PBEsol predicts that Y2Ni3 in Cmce has an E_f of -0.42 eV atom⁻¹.

MACE-MPA-0 (machine-learned potential) predicts that Cu2HgGeSeTe3 in Cm has a volume of 28.4 A^3/atom.

LDA predicts that oxygen in P42/mnm (external pressure of 4.5 GPa) has a magnetic moment of 1.00 μ_B/atom.

HSE06+D3 predicts that SbAlCl6 in C2/m has a volume of 32.3 A^3/atom.

OFR2 gives CuInSn2O6 in R3 (under uniaxial strain of -2% in the [11-20] direction) (remark: doubtful: the average over energy may be far from the value at the Fermi level itself, and can even change the other way) a density of states N(E) averaged over approximately E_F ± 0.2 eV of 0.613 states/eV per atom.

r2SCAN gives Na4HgP2 in R-3m (under uniaxial strain of +1.5% in the [0001] direction) a hole effective mass (harmonic mean over directions) of 0.833 m_e, a strain energy per atom of 1.011 meV atom⁻¹ and a σ (uniaxial, tension positive) of 0.858 GPa.

PET-MAD-S 1.6 (machine-learned potential) predicts that In4GeSb2Se in I-42m has a min. optical phonon freq. at Γ (imag. as negative) of 40.20 cm⁻¹.

LDA gives IrAlCoCu in P3m1 a magnetic moment of 0.15 μ_B/atom.